First-principles data

We ran r²SCAN+D3(BJ) on arsenic(III) iodide (AsI3) (R-3) (external pressure of 2 GPa) (remark: doubtful) and found that its maximum first-shell bond length around arsenic is 2.907 Å.
When GaAl2BAs4 (Cm) (+2.4% uniaxial strain along [100]) is calculated with r²SCAN, the maximum first-shell bond length around arsenic is 2.514 Å and the mean strain normal to the load axis is -0.551 %.
We ran GGA-PBEsol on Ga4As3Bi (Pmm2) (external pressure of 2 GPa) and found that its maximum first-shell bond length around arsenic is 2.463 Å and its ΔV/V0 is -3.057 %.
When thortveitite-type magnesium pyroarsenate (C2/m) (uniaxial strain ∥ [100]: +1%) is calculated with GGA-PBE, the maximum first-shell bond length around arsenic is 1.744 Å and the mean strain normal to the load axis is -0.266 %.